Simulation summary

Mo2Co21B6 (Fm-3m) by r²SCAN => formation energy -0.13 eV per atom
IrFe4Zr5 (P4/mmm, #123) by r²SCAN => formation energy -0.22 eV per atom
MoNbN (P4/nmm, #129) by r²SCAN => formation energy -0.90 eV per atom
Ag3Sr6N (P21/c, #14) by r²SCAN => formation energy -0.31 eV per atom